At the transition-state theory on HSE06-D3(BJ)//r2SCAN+rVV10 level, the reaction O-H* + SiH3Cl → O-SiH3* + HCl on methylated amorphous SiO2 (a model of SiOCH), with 2.8 Si-CH3 and 1.4 OH per nm² (1.45 nm² cell, gas at 10 Pa) (remark: r2SCAN+rVV10 missed its lab check on sticking probabilities; one patch of a glass that a learned potential made; the slab may have a lower form) shows a Arrhenius activation energy of the reaction from the adsorbed state (250 °C) of 1.07 eV, a log10 of the rate constant of the reaction from the adsorbed state in s⁻¹ (250 °C) of 1.1, a log10 of the reverse rate constant in s⁻¹ (250 °C) of 1.0 and a log10 of the reaction probability per collision (250 °C) of -9.9.
At the transition-state theory on optB88-vdW//r2SCAN+rVV10 level, the reaction Hf(OiPr)4 → C12H27HfO4* + H* (by C-H scission; Hf(OiPr)4 = tetraisopropoxohafnium) at a full inhibitor layer of (dimethylamino)trimethylsilane (bound by SiMe3(NMe2) → SiC5H14N* + ½ H2; 1.9 per nm²) on bare ruthenium(0001) (1.57 nm² cell, gas at 10 Pa) (remark: not checked against measurements; an unconfirmed saddle; the inhibitors move aside, over an unknown barrier; with estimated vibrations) shows a Arrhenius activation energy of the reaction from the adsorbed state (250 °C) of 0.35 eV, a log10 of the rate constant of the reaction from the adsorbed state in s⁻¹ (250 °C) of 8.0, a log10 of the reverse rate constant in s⁻¹ (250 °C) of 8.2 and a log10 of the reaction probability per collision (250 °C) of -5.5.
According to transition-state theory on rev-vdW-DF2//r2SCAN+rVV10, the reaction N-H* + HfI4 → N-HfI3* + HI at a full inhibitor layer of acetic acid (bound by AcOH + NH2* → C2H3O2* + NH3; 4.3 per nm²), less one molecule per cell, on amorphous Si$_3$N$_4$ surface with 4.3 NH$_2$ nm⁻² and 4.3 NH nm⁻² (1.16 nm² cell, gas at 10 Pa) (remark: not checked against measurements; its edge-sharing tetrahedra may be unusually reactive; one patch of a glass that a learned potential made; the slab has a lower form; with estimated vibrations) has a Arrhenius activation energy of the reaction from the adsorbed state (250 °C) of 1.60 eV, a log10 of the rate constant of the reaction from the adsorbed state in s⁻¹ (250 °C) of -2.3 and a log10 of the reaction probability per collision (250 °C) of -6.7.
At the transition-state theory on rev-vdW-DF2//r2SCAN+rVV10 level, the reaction Hf(NMe2)4 → C8H23HfN4* + H* (by C-H scission; Hf(NMe2)4 = tetrakis(dimethylamido)hafnium) at a full inhibitor layer of methanethiol (bound by MeSH → CH3S* + ½ H2; 8.1 per nm²) on bare tungsten(110) (1.48 nm² cell, gas at 10 Pa) (remark: not checked against measurements; with estimated vibrations) shows a Arrhenius activation energy of the reaction from the adsorbed state (250 °C) of 3.32 eV, a log10 of the rate constant of the reaction from the adsorbed state in s⁻¹ (250 °C) of -23.5 and a log10 of the reaction probability per collision (250 °C) of -37.5.